At the r2SCAN0 level, wurtzite-derived MoZn<sub>3</sub>N<sub>4</sub> (-1% biaxial strain in the (001) plane) shows a calculated band gap of 4.24 eV.
At the HSE06 level, orthorhombic HfSc<sub>2</sub>Te<sub>4</sub> (space group No. 65) shows an atomic volume of 27.6 Å³/atom.